Simulation summary

According to r2SCAN on HSE06 geometries, the Mn(Hf) defect in zircon-type HfSiO₄ (charge -2, spin 5/2, about D2d symmetry, nucleus: Mn with 8 O at 2.17 to 2.42 Å, part of the defect and with the most spin) (remark: not checked against measurements) has a nuclear quadrupole coupling constant of ⁵⁵Mn of 33.1 MHz. At the DFT-HSE06 level, the Mn(La) defect in A-type La₂O₃ (charge -1, spin 5/2, about C3v symmetry, nucleus: Mn with 4 O at 2.08 to 2.15 Å, part of the defect and with the most spin) (remark: not checked against measurements) shows a nuclear quadrupole coupling constant of ⁵⁵Mn of 46.6 MHz and an EFG asymmetry parameter η of 0.00. According to DFT-HSE06, the Mn(Ge) defect in Ge (at the measured lattice, charge -2, spin 5/2, about Td symmetry, nucleus: Mn with 4 Ge at 2.45 to 2.46 Å, part of the defect and with the most spin) (remark: not checked against measurements) has a nuclear quadrupole coupling constant of ⁵⁵Mn of 0.00 MHz. At the r2SCAN on HSE06 geometries level, the Mn(Sn) defect in rutile SnO₂ (charge -1, spin 2, about C2h symmetry, nucleus: Mn with 6 O at 1.95 to 2.12 Å, part of the defect and with the most spin) (remark: not checked against measurements) shows a nuclear quadrupole coupling constant of ⁵⁵Mn of 63.3 MHz. At the DD-PBE0 on HSE06 geometries level, interstitial Mn in zinc-blende SiGe (F-43m) (an ordered alloy, charge 0, spin 3/2, about C3v symmetry, nucleus: Mn with 4 Si at 2.43 to 2.53 Å and 6 Ge at 2.77 to 2.86 Å, part of the defect and with the most spin) (remark: not checked against measurements; the ground state is unsure) shows a nuclear quadrupole coupling constant of ⁵⁵Mn of 27.3 MHz. According to DFT-HSE06, Mn on Y's site in cubic Y2O3 (Ia-3) (charge +1, spin 3/2, on the Y site with 6 O at a mean 2.28 Å, about S6 symmetry, nucleus: Mn with 6 O at 1.99 to 2.00 Å, part of the defect and with the most spin) (remark: not checked against measurements) has a nuclear quadrupole coupling constant of ⁵⁵Mn of 10.1 MHz and an EFG asymmetry parameter η of 0.00.